Computed values

GGA-PBEsol predicts that Ba2ZnSb2 (Ibam) has a computed band gap of 0.26 eV. AM05 predicts that L12 Ni₃Ge (Pm3̄m, no. 221) (remark: doubtful) has a density of states within about 0.2 eV of the Fermi level of 0.487 states/eV per atom. GGA-PBEsol gives Si7 Sn1 (Pm, no. 6) a volume of 21.6 Å³/atom. GGA-PBE gives ZrHf5C6 (C2/m) a volume of 12.6 Å³/atom.